DFT results

Q: What does rev-vdW-DF2 give for Hhfac adsorbed on Ir(211) (Hhfac: hexafluoroacetylacetone (enol))?
A: The closest O(ads)–Ir(surf) contact is 2.08 Å, the closest C(ads)–Ir(surf) contact is 2.13 Å, the longest O-C bond length in the adsorbate is 1.36 Å, the maximum C-C bond length within the adsorbate is 1.53 Å and the longest C-F bond length in the adsorbate is 1.37 Å.